Relaxed structures from a DFT study of these cases:
- bis(ethylcyclopentadienyl)ruthenium adsorbed on a full inhibitor layer of 3-hexyne (bound by hexyne + H* → C6H11*; 2.7 per nm²) on amorphous WO3 with 4.1 OH per nm² (a model of tungsten's native oxide)
- the reaction O-H* + Ru(EtCp)2 → O-Ru(EtCp)* + EtCpH (Ru(EtCp)2 = bis(ethylcyclopentadienyl)ruthenium) at a full inhibitor layer of 3-hexyne (bound by hexyne + H* → C6H11*; 2.7 per nm²) on amorphous WO3 with 4.1 OH per nm² (a model of tungsten's native oxide)
- the reaction O-[C6H11]* + Ru(EtCp)2 → O-Ru(EtCp)* + [C6H11]EtCp (Ru(EtCp)2 = bis(ethylcyclopentadienyl)ruthenium) at a full inhibitor layer of 3-hexyne (bound by hexyne + H* → C6H11*; 2.7 per nm²) on amorphous WO3 with 4.1 OH per nm² (a model of tungsten's native oxide)
- bis(ethylcyclopentadienyl)ruthenium adsorbed on a full inhibitor layer of 3-hexyne (bound by hexyne + H* → C6H11*; 2.7 per nm²), less one molecule per cell, on amorphous WO3 with 4.1 OH per nm² (a model of tungsten's native oxide)
- the reaction O-H* + Ru(EtCp)2 → O-Ru(EtCp)* + EtCpH (Ru(EtCp)2 = bis(ethylcyclopentadienyl)ruthenium) at a full inhibitor layer of 3-hexyne (bound by hexyne + H* → C6H11*; 2.7 per nm²), less one molecule per cell, on amorphous WO3 with 4.1 OH per nm² (a model of tungsten's native oxide)
- the reaction O-[C6H11]* + Ru(EtCp)2 → O-Ru(EtCp)* + [C6H11]EtCp (Ru(EtCp)2 = bis(ethylcyclopentadienyl)ruthenium) at a full inhibitor layer of 3-hexyne (bound by hexyne + H* → C6H11*; 2.7 per nm²), less one molecule per cell, on amorphous WO3 with 4.1 OH per nm² (a model of tungsten's native oxide)

They can include metastable forms and reference structures, such as a clean host or a free molecule. Learned potentials proposed many of the starting structures, and made any amorphous part.

A slab (C18H36O75W24), relaxed in r2SCAN+rVV10 with the first 41 atoms held:
153
Lattice="13 0 0 -6.5 11.2583 0 0 0 30" pbc="T T F"
O 9.265 6.312 6
O 4.03 7.802 6.834
O 5.083 1.396 6.901
O 6.802 7.093 6.995
W 8.525 6.497 7.505
O 9.619 2.319 7.848
W 5.19 7.299 7.954
O -4.59 11.031 8.09
O 8.461 4.839 8.161
O -3.351 7.589 8.39
W 5.209 1.922 8.495
O -0.436 8.037 8.541
O 4.078 3.421 8.591
O 6.772 2.964 8.651
O 0 2.267 8.779
O 4.562 5.848 8.786
O 1.914 5.646 9.039
W 8.707 3.062 9.056
O 5.324 8.605 9.173
O 6.236 0.538 9.312
O -2.498 9.727 9.434
O 3.776 1.086 9.534
O 7.17 6.813 9.628
W -1.751 8.041 9.59
W 3.143 4.679 9.686
W -3.952 10.958 9.659
O -5.116 9.355 10.006
O -2.032 6.262 10.066
O 8.383 1.628 10.191
O 9.856 3.882 10.182
O 2.038 3.284 10.321
W 0.402 2.379 10.408
O 1.269 0.734 10.642
W 6.707 8.163 10.662
O -0.513 4.042 10.75
W 7.045 0.512 11.014
O 11.819 1.503 11.228
O 2.555 7.682 11.188
O 1.342 10.29 11.179
O 3.686 5.254 11.291
O -0.996 8.367 11.286
O 5.701 9.827 11.334
W -1.938 4.941 11.449
O 5.265 7.296 11.633
O 5.362 0.198 11.73
O -3.506 10.387 11.779
O 9.237 5.75 11.993
O 7.741 7.885 12.199
W 5.135 11.238 12.226
O -1.013 6.109 12.439
W 3.57 7.028 12.371
O 7.274 1.628 12.529
O 3.224 1.673 12.65
O 3.488 10.979 12.721
O 10.586 3.768 12.799
W 3.887 0.134 12.937
O 0.632 2.818 12.866
W -0.713 8.169 13.177
O 2.345 5.978 13.431
W 8.758 6.791 13.361
O -2.722 7.728 13.404
O 1.004 8.656 13.392
O 3.583 8.422 13.61
O 12.622 0.011 13.684
O -1.347 9.721 13.656
O 4.631 5.829 14.045
O 7.24 5.888 14.024
O 5.321 0.945 14.21
O 6.176 3.468 14.35
W 6.88 1.782 14.379
O 1.44 11.24 14.429
O 8.657 2.812 14.477
W 0.739 3.259 14.539
W 2.425 9.738 14.488
O -3.654 10.872 14.545
O 9.695 5.478 14.585
O 2.635 3.449 14.692
W 10.18 3.7 14.723
O 10.948 1.814 14.805
O -0.885 4.082 14.785
O -0.608 7.159 14.82
O 8.193 8.165 14.887
W 3.175 5.237 15.024
H -1.422 6.656 14.985
H 0.58 5.841 15.309
O 4.011 10.462 15.339
W 6.239 5.129 15.419
O 0.451 1.802 15.523
O 1.169 5.068 15.475
W -4.608 9.77 15.629
W 11.803 0.496 15.697
O 1.863 9.008 15.907
O 4.532 4.494 16.1
O 6.782 10.484 16.089
O 6.976 1.611 16.228
O 2.932 6.576 16.303
O 5.94 6.76 16.341
H 4.232 1.892 16.428
O 7.399 4.524 16.505
H -1.239 10.878 16.525
O 10.164 3.802 16.581
H 3.737 7.036 16.594
H -1.035 5.556 16.736
H 4.766 8.847 16.963
O -3.732 9.543 17.075
O 11.458 0.885 17.318
C 5.358 0.288 17.389
C 6.714 0.915 17.364
C 4.237 1.332 17.363
H 3.267 0.845 17.477
C 6.128 7.386 17.54
H -0.227 7.847 17.578
C -2.541 4.505 17.704
C -1.57 5.433 17.669
C 5.415 8.499 17.765
H 7.901 6.291 17.935
H 8.561 1.453 18.128
H -1.889 8.175 18.081
H 4.354 2.049 18.178
C 7.639 0.918 18.333
H -1.228 10.92 18.278
C -0.938 7.744 18.401
H 8.681 3.749 18.545
C 7.075 6.735 18.496
H 3.526 10.274 18.626
H 5.942 4.886 18.713
C -1.106 6.277 18.804
H 6.021 10.251 18.785
C 9.654 4.098 18.899
C 5.447 9.339 18.995
H 10.574 2.14 19.135
H -0.134 5.894 19.144
H 7.508 7.504 19.138
H -0.563 8.33 19.243
C 6.374 5.666 19.342
C 4.041 9.748 19.433
H 9.472 4.983 19.513
H 0.428 10.62 19.621
C 7.453 0.319 19.69
C 10.347 3.021 19.737
H -1.784 6.188 19.657
H 3.44 8.877 19.702
H 5.962 8.822 19.807
H 5.569 6.113 19.929
H 7.076 5.191 20.029
H 8.432 0.103 20.12
H -1.712 3.395 20.143
H 5.675 1.434 20.258
H 4.088 10.416 20.295
C 6.685 1.256 20.631
H 9.712 2.717 20.572
H 7.184 2.225 20.703
H 6.612 0.833 21.635

A slab (C32H54O75RuW24), relaxed in r2SCAN+rVV10 with the first 41 atoms held:
186
Lattice="13 0 0 -6.5 11.2583 0 0 0 32.5" pbc="T T F"
O 9.265 6.312 6
O 4.03 7.802 6.834
O 5.083 1.396 6.901
O 6.802 7.093 6.996
W 8.525 6.497 7.505
O 9.619 2.319 7.848
W 5.19 7.299 7.954
O -4.59 11.031 8.09
O 8.461 4.839 8.161
O -3.351 7.589 8.39
W 5.209 1.922 8.495
O -0.436 8.037 8.541
O 4.078 3.421 8.591
O 6.772 2.964 8.651
O 0 2.267 8.779
O 4.562 5.848 8.786
O 1.914 5.646 9.039
W 8.707 3.062 9.056
O 5.324 8.605 9.173
O 6.236 0.538 9.312
O -2.498 9.727 9.434
O 3.776 1.086 9.534
O 7.17 6.813 9.628
W -1.751 8.041 9.59
W 3.143 4.679 9.686
W -3.952 10.958 9.659
O -5.116 9.355 10.006
O -2.032 6.262 10.066
O 8.383 1.628 10.191
O 9.856 3.882 10.182
O 2.038 3.284 10.321
W 0.402 2.379 10.408
O 1.269 0.734 10.642
W 6.707 8.163 10.662
O -0.513 4.042 10.75
W 7.045 0.512 11.014
O 11.819 1.503 11.228
O 2.555 7.682 11.188
O 1.342 10.29 11.179
O 3.686 5.254 11.291
O -0.996 8.367 11.286
O 5.676 9.821 11.34
W -1.937 4.941 11.447
O 5.369 0.208 11.722
O 5.281 7.281 11.652
O -3.495 10.414 11.769
O 9.222 5.723 12.004
O 7.754 7.897 12.195
W 5.119 11.245 12.223
O -1.015 6.102 12.441
W 3.567 7.047 12.388
O 7.301 1.62 12.525
O 3.218 1.728 12.576
O 3.466 11.048 12.736
O 10.607 3.748 12.793
W 3.883 0.201 12.911
O 0.652 2.863 12.862
W -0.727 8.198 13.172
W 8.74 6.787 13.355
O -2.723 7.703 13.394
O 0.985 8.696 13.369
O 2.423 6.059 13.535
O 3.601 8.533 13.515
O 12.616 0.033 13.673
O -1.382 9.733 13.67
O 7.221 5.961 14.081
O 5.288 1.005 14.174
O 6.25 3.543 14.243
W 6.853 1.866 14.335
O 4.648 6.085 14.369
O 8.687 2.772 14.454
W 0.76 3.295 14.537
W 2.442 9.763 14.466
O -3.681 10.957 14.493
O 1.412 11.228 14.476
O 9.678 5.454 14.58
W 10.183 3.696 14.702
O 10.96 1.812 14.818
O 2.648 3.484 14.762
O -0.897 4.08 14.812
O -0.594 7.157 14.807
H -1.346 6.547 14.875
O 8.259 8.185 14.893
W 3.191 5.273 15.207
H 0.543 5.888 15.203
O 1.129 5.116 15.401
O 4.018 10.469 15.363
O 0.463 1.836 15.53
W 6.255 5.18 15.524
W -4.57 9.814 15.578
W 11.822 0.502 15.69
O 1.931 8.876 15.828
O 4.681 4.303 16.048
O 6.817 10.51 16.018
O 6.956 1.68 16.195
H -0.844 10.818 16.33
O 7.489 4.445 16.447
O 10.172 3.719 16.586
H -2.22 6.205 16.618
O 6.116 6.693 16.665
O 3.013 6.016 16.791
O -3.669 9.679 17.021
C 7.209 0.751 17.152
O 11.536 0.847 17.339
H 2.98 3.374 17.317
H 5.547 9.022 17.328
C -0.374 10.986 17.303
H 3.528 8.257 17.523
H 8.993 1.687 17.639
C -2.341 4.391 17.649
C -2.038 5.694 17.556
H -1.544 8.381 17.609
H 0.076 10.04 17.598
H 0.443 4.231 17.715
C 6.664 7.329 17.745
C 8.326 0.864 17.878
H 5.472 2.953 17.87
H 0.906 8.194 17.907
H 4.55 1.049 17.988
C 6.299 8.6 17.982
H 7.804 5.579 18.18
C 5.077 0.157 18.33
C 2.477 3.295 18.279
H 2.233 2.226 18.417
C 1.247 4.16 18.436
H -5.706 10.389 18.427
H 5.846 4.54 18.492
H -0.325 6.388 18.53
C 3.056 8.048 18.468
H -2.165 10.634 18.479
H 10.76 2.523 18.63
C -1.409 6.492 18.647
C 7.615 6.557 18.618
H 8.582 7.066 18.622
C -1.75 7.972 18.599
H 3.106 10.595 18.568
C 1.644 7.971 18.657
C 5.727 3.498 18.775
H -2.803 8.163 18.8
C 10.757 3.576 18.906
C 2.234 11.153 18.932
Ru 2.488 5.982 18.95
C 6.915 9.528 18.986
H 6.684 3.115 19.13
H 1.443 10.419 19.085
H 5.555 0.391 19.285
H -1.167 8.542 19.326
H 8.66 3.646 19.441
H -1.282 3.764 19.384
C 3.296 3.837 19.437
H -5.209 9.069 19.45
H -1.651 6.076 19.63
H 5.071 10.494 19.6
C 3.719 7.671 19.659
C 4.657 3.368 19.836
C 1.121 4.535 19.785
H 4.782 7.632 19.802
C 9.627 3.891 19.882
C 1.438 7.555 20.002
H 4.561 2.314 20.131
H 9.618 4.953 20.129
H 6.123 5.921 20.067
C 7.1 6.406 20.054
C 5.973 10.085 20.057
H 9.975 1.154 20.196
C 9.095 0.515 20.279
H 0.241 4.916 20.278
C 2.404 4.351 20.391
H 0.482 7.404 20.478
H 7.777 5.794 20.65
C 2.717 7.368 20.636
H 7.002 7.373 20.55
H 6.464 10.896 20.599
H 8.273 1.119 20.67
H 4.956 3.908 20.742
H 9.732 3.326 20.809
H 5.673 9.331 20.788
H 2.824 10.991 21.009
H 2.652 4.548 21.423
C 2.981 7.102 22.084
H 3.749 6.328 22.179
H 1.231 5.873 22.509
H 3.436 8.011 22.496
C 1.744 6.753 22.901
H 1.03 7.579 22.898
H 2.011 6.55 23.938

A slab (C25H44O75RuW24), relaxed in r2SCAN+rVV10 with the first 41 atoms held:
169
Lattice="13 0 0 -6.5 11.2583 0 0 0 32.5" pbc="T T F"
O 9.265 6.312 6
O 4.03 7.802 6.834
O 5.083 1.396 6.901
O 6.802 7.093 6.996
W 8.525 6.497 7.505
O 9.619 2.319 7.848
W 5.19 7.299 7.954
O -4.59 11.031 8.09
O 8.461 4.839 8.161
O -3.351 7.589 8.39
W 5.209 1.922 8.495
O -0.436 8.037 8.541
O 4.078 3.421 8.591
O 6.772 2.964 8.651
O 0 2.267 8.779
O 4.562 5.848 8.786
O 1.914 5.646 9.039
W 8.707 3.062 9.056
O 5.324 8.605 9.173
O 6.236 0.538 9.312
O -2.498 9.727 9.434
O 3.776 1.086 9.534
O 7.17 6.813 9.628
W -1.751 8.041 9.59
W 3.143 4.679 9.686
W -3.952 10.958 9.659
O -5.116 9.355 10.006
O -2.032 6.262 10.066
O 8.383 1.628 10.191
O 9.856 3.882 10.182
O 2.038 3.284 10.321
W 0.402 2.379 10.408
O 1.269 0.734 10.642
W 6.707 8.163 10.662
O -0.513 4.042 10.75
W 7.045 0.512 11.014
O 11.819 1.503 11.228
O 2.555 7.682 11.188
O 1.342 10.29 11.179
O 3.686 5.254 11.291
O -0.996 8.367 11.286
O 5.713 9.829 11.335
W -1.939 4.939 11.455
O 5.258 7.304 11.621
O 5.369 0.217 11.738
O -3.495 10.419 11.783
O 9.233 5.731 12.003
O 7.737 7.887 12.199
W 5.137 11.238 12.223
O -1.017 6.114 12.438
W 3.565 7.015 12.37
O 7.285 1.648 12.523
O 3.223 1.708 12.659
O 3.488 10.983 12.697
O 10.63 3.778 12.832
W 3.892 0.171 12.946
O 0.614 2.877 12.968
W -0.733 8.169 13.173
O 0.989 8.641 13.349
O 2.324 5.989 13.45
W 8.739 6.788 13.356
O -2.735 7.723 13.398
O 3.585 8.431 13.585
O 12.608 0.02 13.694
O -1.358 9.724 13.665
O 4.678 5.851 14.032
O 7.26 5.885 14.057
O 5.329 0.969 14.207
O 1.418 11.197 14.35
W 6.906 1.793 14.369
O 6.228 3.461 14.412
O 8.682 2.825 14.484
W 2.4 9.704 14.464
O -3.671 10.911 14.538
W 0.728 3.298 14.642
O 9.704 5.495 14.598
O 10.958 1.84 14.812
O 2.579 3.524 14.828
W 10.19 3.733 14.752
O -0.606 7.146 14.816
O -0.884 4.16 14.897
H -1.351 6.528 14.893
O 8.196 8.185 14.878
W 3.212 5.342 15.043
O 3.961 10.465 15.342
H 0.556 5.926 15.432
W 6.247 5.165 15.501
O 0.438 1.803 15.559
W -4.636 9.799 15.599
W 11.763 0.484 15.684
O 1.149 5.195 15.745
O 1.782 8.933 15.837
O 4.59 4.498 16.121
O 6.749 10.489 16.06
H -1.152 10.627 16.093
O 7.11 1.459 16.217
O 3.071 6.693 16.191
O 6.007 6.798 16.404
H 4.496 1.638 16.604
O 10.153 3.803 16.618
O 7.407 4.525 16.57
H -2.228 6.242 16.762
C 6.978 0.367 17.034
O -3.776 9.607 17.06
C -0.908 11.074 17.063
O 11.435 0.857 17.317
H 4.768 8.809 17.31
C 4.593 0.912 17.412
H 8.262 6.501 17.53
C 6.378 7.495 17.511
H 3.613 0.485 17.616
H 8.971 0.454 17.628
H 2.903 2.771 17.661
C -2.096 5.726 17.709
Ru 1.998 5.917 17.711
C 1.529 11.182 17.731
C -2.423 4.422 17.75
H -0.96 10.274 17.801
C 5.647 8.554 17.899
H 0.362 2.704 17.988
C 7.601 7.018 18.228
H 1.146 1.158 18.264
H 4.926 1.45 18.302
H 8.699 2.599 18.338
H 0.698 9.308 18.34
H -0.483 6.82 18.429
H -2.477 8.416 18.377
H 2.427 9.424 18.488
C 1.066 2.18 18.636
C 2.423 2.859 18.639
H 4.481 4.984 18.578
H 8.146 7.892 18.578
C 1.501 9.988 18.633
H 6.619 10.287 18.619
H 11.251 2.667 18.698
C -1.478 6.528 18.803
C 10.584 3.501 18.929
C 2.384 4.296 19.017
C 3.499 5.217 18.963
C 6.037 9.452 19.033
H 6.834 5.162 19.056
H 4.217 10.619 19.149
C 9.196 2.941 19.245
C -2.202 7.8 19.231
H 3.093 2.347 19.339
C 7.274 6.097 19.404
C 3.058 6.489 19.44
C 1.266 5.009 19.546
H 3.65 7.389 19.492
H 0.634 2.139 19.639
H 8.561 3.695 19.706
H 0.281 4.597 19.688
H -1.3 5.908 19.682
H 6.706 8.933 19.721
H -2.011 4.021 19.799
C 1.671 6.353 19.774
H -3.111 7.568 19.788
C 4.867 10.047 19.81
H 9.278 2.095 19.928
H -1.556 8.393 19.885
H 8.182 5.85 19.958
H 6.574 6.575 20.093
H 1.029 7.158 20.103
C 1.35 10.365 20.108
H 4.268 9.278 20.304
H 0.394 10.866 20.28
H 2.141 11.048 20.423
H 5.231 10.726 20.583
H 1.396 9.484 20.754
